| Crystal | Symmetry | Functional | Result | observed |
|---|---|---|---|---|
| tetragonal Hf2Pd2In intermetallic | P4/mbm, #127 | r²SCAN | Pd d-band centre (occupied states only) -4.13 eV | - |
| triclinic NaF2 (sodium fluoride) | P-1, #2 | HSE | computed E_gap 4.3 eV | - |
| hexagonal Li2Ca intermetallic | P6/mmm, #191 | GGA-PBE | magnetic moment 0.0 μB/atom | - |
| Na3Cr2H9 | R3 | r²SCAN | E_f -0.1 eV per atom | - |
| cubic Au2MnSn intermetallic | Fm-3m, #225 | GGA-PBE | theoretical density 12.41 g/cm^3; energy relative to competing phases 117 meV/atom; atomisation energy per atom 3.30 eV per atom; DOS at E_F 0.30 per eV per atom | - |
| orthorhombic Zr2WB3 (zirconium tungsten boride) | Cmcm, #63 | GGA-PBE | average volume per atom 12 Å³ per atom | - |
| monoclinic Ba2SrUO6 (barium strontium uranium oxide) | P2_1/c, #14 | HSE | computed E_gap 4.2 eV | - |
| monoclinic PdVF6 (palladium vanadium fluoride) | P2/m, #10 | r2SCAN linear response | Weiss temperature from linear-response exchange parameters -222 K | - |
| trigonal TlCu3S2 (thallium copper sulfide) | P-3m1, #164 | HSE | computed minimum direct energy gap 1.98 eV; theoretical density 5.14 g/cm^3; energy relative to competing phases -19 meV/atom | - |
| tetragonal Mn4Fe5Co intermetallic | P4mm, #99 | r²SCAN | magnetic moment 0.0 μB/atom | - |
| Sc2ZrAs2Se2 | P2/c | r2SCAN+rVV10 | E_f -1.6 eV per atom | - |
| tetragonal Fe3Co intermetallic | P4/mmm, #123 | GGA-PBE | max. atomic moment 2.64 Bohr magnetons; magnetization 2.34 T; absolute value of the spin polarization at E_F 17 %; min(E_non-FM) − E_FM 213 meV per magnetic atom | Fe3Co (phase not stated): saturation magnetisation = 2.504 T (298 K) |